Computed values

According to WC, Ag (+0.75% biaxial strain in the (001) plane) (remark: doubtful) has a density of states within about 0.2 eV of the Fermi level of 0.265 states/eV per atom.
At the r²SCAN level, YGa2 (P6/mmm) (at 4 GPa) shows a density of states within about 0.2 eV of the Fermi level of 0.350 states/eV per atom, a mean Fermi velocity of 6.941 10⁵ m/s, a Drude plasma energy (mean over directions) of 4.924 eV, a Drude plasma energy (in the basal plane) of 5.179 eV, a Drude plasma energy (along c) of 4.371 eV and a resistivity times mean free path, ρλ (mean over directions) of 15.02 10⁻¹⁶ Ω m².
At the vdW-DF2 level, AgAl3 (P-6m2) shows a density of states within about 0.2 eV of the Fermi level of 0.336 states/eV per atom and a mean Fermi velocity of 10.78 10⁵ m/s.
According to GGA-PBEsol, NbIn (I41/amd) (on the lattice of NbAl) has a density of states within about 0.2 eV of the Fermi level of 0.485 states/eV per atom, a mean Fermi velocity of 3.679 10⁵ m/s, a Drude plasma energy (mean over directions) of 3.242 eV, a Drude plasma energy (in the basal plane) of 2.855 eV, a Drude plasma energy (along c) of 3.902 eV and a resistivity times mean free path, ρλ (mean over directions) of 19.31 10⁻¹⁶ Ω m².